- cubic Zn4SeS3 (space group P-43m, No. 215), point defect Ag_i, alloy with ordered site occupancies: DD-RSH-CAM (remark: a lower state may be missing; a further charge may be stable; this method missed its lab check) maximum stable charge state, q_max 1 e, lowest stable charge state -1 e
- H3PO4-mediated Si–N bond cleavage in the SiF3-NHSiH3 cluster model of SiN_x in water, 6 added explicit waters, c(etchant) = 1 mol/L, associative path instead of the lowest path located: PBE0-D3(BJ)/SMD//B3LYP-D4 (remark: this method missed its lab check; rough, as a constrained structure stands in for a saddle; ωB97M-V's Si-N barriers are far below those from measured etch rates) free energy of activation ΔG_act (25 °C, max. rise from reactants or any prior minimum) 41.2 kJ mol⁻¹
- amorphous In-Ga-Zn-O (In:Ga:Zn = 1:1:2), O atom (bonded to 2 In and 1 Ga at 1.84 to 2.15 Å), quenched sample no. 8, free of defects: r2SCAN meta-GGA (remark: such values missed their lab check; a learned potential made the glass) C_Q(¹⁷O) 4.45 MHz, quadrupole asymmetry parameter η 0.63
- α-SnO (space group P4/nmm, No. 129), F_O–H_i, charge +2, C1 symmetry, local vibrational mode: the highest of 3, mainly a stretch of O-H: r2SCAN meta-GGA harmonic vibrational frequency 3343 cm^-1, ω_harm (72-site cell, 1 k-point) 3319 cm^-1, harmonic LVM frequency ω after D-for-H substitution at the defect 2435 cm^-1, harmonic vibrational frequency with ¹⁸O substituted for ¹⁶O at an O site 0.98 Å from the defect H atom 3332 cm^-1